First-principles data

Formula & Symmetry & Case & Method & Energy of formation [eV] \\
\hline
Sc18Co8Ga4GeSi & #123 & neutral Sc-site vacancy, scandium chemical potential at its upper limit & r²SCAN & 0.38 \\